Simulation summary

NiPo (space group P63/mmc) by r2SCAN-L => mean density of states in a window of roughly ±0.4 eV centred on EF 0.656 states/eV per atom
TaMo3Ge4Si4 (space group Pm) by r2SCAN => mean density of states in a window of roughly ±0.4 eV centred on EF 0.199 states/eV per atom
zirconium tantalum telluride Zr3TaTe8 (space group R-3m), neutral Zr monovacancy, 24-site supercell by optB88-vdW => mean density of states in a window of roughly ±0.4 eV centred on EF 0.523 states/eV per atom
ruthenium lead boride Ru8PbB9 (space group Cc), middle dopant pair by PBEsol => mean density of states in a window of roughly ±0.4 eV centred on EF 0.286 states/eV per atom
Ti2AgAl3 (space group C2/m) by r2SCAN => mean density of states in a window of roughly ±0.4 eV centred on EF 0.480 states/eV per atom
chromium platinum arsenide CrPt5As (space group P4/mmm) by PBEsol => mean density of states in a window of roughly ±0.4 eV centred on EF 0.765 states/eV per atom, spin polarization around the Fermi energy 67.95 %, maximum site-projected spin moment 2.941 μB
titanium ruthenium boride Ti2RuB2 (space group P4/mbm), neutral Ti monovacancy, 30-site supercell by LDA => mean density of states in a window of roughly ±0.4 eV centred on EF 0.351 states/eV per atom
calcium copper oxide Ca3Cu2O5 (space group Immm), neutral Cu monovacancy, 50-site supercell by r2SCAN => mean density of states in a window of roughly ±0.4 eV centred on EF 0.168 states/eV per atom
Mn2GeS4 (space group Fd-3m) by HSE06 => mean density of states in a window of roughly ±0.4 eV centred on EF 0.183 states/eV per atom, spin polarization around the Fermi energy 90.99 %, maximum site-projected spin moment 4.508 μB; vs lab value: Mn2GeS4 (orthorhombic, Pnma): ordered moment = 4.7 μB (for Mn, 4.2 K)
intermetallic Mg4La2IrRh (space group Amm2), Ca-on-Mg substitution (next to 2 Ir, 5 La, 4 Mg and 1 Rh), substituted fraction x = 1/12 by r2SCAN => mean density of states in a window of roughly ±0.4 eV centred on EF 0.611 states/eV per atom
Hf5Mo5Ge6 (space group P321) by r2SCAN => mean density of states in a window of roughly ±0.4 eV centred on EF 0.617 states/eV per atom
WTiMo2Se8 (space group Pmm2), neutral Mo interstitial, 24-atom cell by HSE06 (remark: doubtful: the average over energy may be far from the value at the Fermi level itself, and can even change the other way) => mean density of states in a window of roughly ±0.4 eV centred on EF 0.037 states/eV per atom
LaIr3Ni2 (space group P6/mmm) by r2SCAN+rVV10 => mean density of states in a window of roughly ±0.4 eV centred on EF 0.852 states/eV per atom
RuO2 (space group P42/mnm) by PBEsol => mean density of states in a window of roughly ±0.4 eV centred on EF 0.685 states/eV per atom
D03 Fe3Si by LDA => mean density of states in a window of roughly ±0.4 eV centred on EF 0.972 states/eV per atom, spin polarization around the Fermi energy 20.03 %, maximum site-projected spin moment 2.369 μB; vs lab value: ordered moment = 2.2 μB (DO3, for Fe, B site)
CrAl (space group Imma) by PBEsol => mean density of states in a window of roughly ±0.4 eV centred on EF 0.755 states/eV per atom
Ti3VC2N2 (space group Cm), neutral N monovacancy (next to 5 Ti and 1 V), 32-site supercell by PBEsol => mean density of states in a window of roughly ±0.4 eV centred on EF 0.405 states/eV per atom
TaS2 (space group Cm) by r2SCAN+D3(BJ) => mean density of states in a window of roughly ±0.4 eV centred on EF 0.498 states/eV per atom
intermetallic Pd12Sn3Bi (space group P4/mmm), neutral Sn-on-Pd antisite defect (site 4 of 5), 32-site supercell by PBEsol => mean density of states in a window of roughly ±0.4 eV centred on EF 0.463 states/eV per atom
hafnium silicide Hf3Si2 (space group P4/mbm), Au-on-Hf substitution (4-fold site), substituted fraction x = 1/24 by r2SCAN+SOC => mean density of states in a window of roughly ±0.4 eV centred on EF 0.567 states/eV per atom
SrMg2Rh (space group R3m) by optPBE-vdW => mean density of states in a window of roughly ±0.4 eV centred on EF 0.503 states/eV per atom
Sr2RuCo3Ge4 (space group C222) by HSE06 => mean density of states in a window of roughly ±0.4 eV centred on EF 0.257 states/eV per atom
intermetallic Ca2ZnGa4Al3 (space group C222) by HSE06 => mean density of states in a window of roughly ±0.4 eV centred on EF 0.189 states/eV per atom
Zr5GeSb3 (space group P63/mcm), Al substituting for Ge, 1 in 4 by optPBE-vdW => mean density of states in a window of roughly ±0.4 eV centred on EF 0.481 states/eV per atom
intermetallic Sc3Ru2Ni (space group P4/mmm), neutral Sc-on-Ru antisite defect, 24-site supercell by HSE06 (remark: doubtful) => mean density of states in a window of roughly ±0.4 eV centred on EF 0.372 states/eV per atom
intermetallic Rh7In (space group Fm-3m) by HSE06 => mean density of states in a window of roughly ±0.4 eV centred on EF 0.703 states/eV per atom
intermetallic LaIr3Zn2 (space group P6/mmm), neutral B in an interstitial position, 36-site supercell by r2SCAN => mean density of states in a window of roughly ±0.4 eV centred on EF 0.647 states/eV per atom
hafnium tantalum niobium nitride HfTa3Nb2N6 (space group P3m1), neutral Nb monovacancy (site 1 of 2), 48-site supercell by HSE06 => mean density of states in a window of roughly ±0.4 eV centred on EF 0.206 states/eV per atom
tungsten nitride W2N3, O-on-N substitution (3-fold site) in a sheet, substituted fraction x = 1/21 by HISS => mean density of states in a window of roughly ±0.4 eV centred on EF 0.214 states/eV per atom
lanthanum rhodium gold arsenide La2Rh4AuAs3 (space group P-4m2) by MS-B86bl (remark: doubtful: the average over energy may be far from the value at the Fermi level itself, and can even change the other way) => mean density of states in a window of roughly ±0.4 eV centred on EF 0.575 states/eV per atom
vanadium antimonide V5Sb4 (space group I4/m) by OFR2 => mean density of states in a window of roughly ±0.4 eV centred on EF 0.733 states/eV per atom
titanium niobium nitride TiNb2N3 (space group P-6m2) by HSE06 => mean density of states in a window of roughly ±0.4 eV centred on EF 0.254 states/eV per atom